Computed values

* VNa3O4 [Pmn21]: an optimally tuned hybrid calculated energy band gap 7.27 eV
* RbNbO5AsCl [P4/nmm]: HSE calculated energy band gap 4.73 eV
* ErSmO3 [Pnma]: HSE (remark: 4f levels left out) calculated energy band gap 6.32 eV
* Ga15BiN16 [Im-3m]: r2SCANh calculated energy band gap 0.00 eV
* V2ThSrO8 [I-4m2]: HSE calculated energy band gap 4.57 eV
* HgInAsTe [R3m]: HSE calculated energy band gap 0.00 eV
* Ca3AlAs3 [Pnma]: DD-RSH-CAM with spin-orbit coupling calculated energy band gap 1.39 eV
* SnCuLa3S7 [P63]: HSE calculated energy band gap 2.87 eV